compound	symmetry	case	functional	remark	formation energy [eV]
NiFeB	Pmma, no. 51	V(B)^{0} center (next to 3 Fe and 6 Ni), 36-atom simulation cell, with respect to the elemental phases	r2SCAN	-	1.36
SrCo3B2	P6/mmm	neutral Co vacancy, 36-atom cell, from the pure elements	r2SCAN	-	2.02
Al2NbSr3O9	P-3m1, no. 164	Nb(Al)^{0} center, 45-atom simulation cell, with respect to the elemental phases	r2SCAN	-	-3.77
Ga4P3As	P2221	neutral Ga vacancy (next to 2 As and 2 P), 32-atom cell, from the pure elements	r2SCAN	-	4.10
CrCoLa2O6	R-3, no. 148	V(Cr)^{0} center, 40-atom simulation cell, with respect to the elemental phases	r2SCAN	doubtful: it includes the strain energy of another functional's geometry	3.68
MnCu3Te4	P-43m	neutral Cu-on-Mn antisite, 32-atom cell, from the pure elements	r2SCAN	-	1.26
Ga2LaSr	P-1, no. 2	Ga(i)^{0} center, 32-atom simulation cell, with respect to the elemental phases	vdW-DF-cx	doubtful: it includes the strain energy of another functional's geometry	0.13
AlWNbTi	F-43m, no. 216	W(Nb)^{0} center, 32-atom simulation cell, with respect to the elemental phases	r2SCAN	-	0.47
Sn2Au3Ca2	C2/m, no. 12	V(Ca)^{0} center (next to 7 Au, 1 Ca and 6 Sn), 42-atom simulation cell, with respect to the elemental phases	PBEsol	doubtful	2.59
Cr6ZrP4	P-6m2, no. 187	C(i)^{0} center, 33-atom simulation cell, with respect to the elemental phases	optPBE-vdW	doubtful: it includes the strain energy of another functional's geometry	2.17
Ti2FeLiO6	R3, no. 146	V(O)^{0} center (site 1 of 2), 40-atom simulation cell, with respect to the elemental phases	r²SCAN+rVV10	not the ground state; doubtful: it includes the strain energy of another functional's geometry	4.72
MoTiHfSi6	P2, no. 3	Mo(Hf)^{0} center, 36-atom simulation cell, with respect to the elemental phases	r²SCAN+SOC	doubtful: it includes the strain energy of another functional's geometry	0.04
PtRu2Ta	P4/mmm, no. 123	V(Pt)^{0} center, 32-atom simulation cell, with respect to the elemental phases	PBEsol	-	4.14
AlGa5AsSb5	Pm, no. 6	Al(Ga)^{0} center (site 1 of 5), 24-atom simulation cell, with respect to the elemental phases	HSE06	doubtful: it includes the strain energy of another functional's geometry	-0.12
TiNb3	Fm-3m	neutral Nb vacancy (next to 4 Nb and 4 Ti), 32-atom cell, Ti-rich	LDA	doubtful: it includes the strain energy of another functional's geometry	2.83
BaScAuSe3	P21/m	neutral Au-on-Sc antisite, 24-atom cell, from the pure elements	HSE06	doubtful: it includes the strain energy of another functional's geometry	6.58